compound	space group	system	functional	remark	hole mass (harmonic mean over directions) [m_e]
CaCH2O3Cl	C2/m	+2% biaxial strain in the (001) plane, other dimensions held	GGA-PBEsol	doubtful	3.089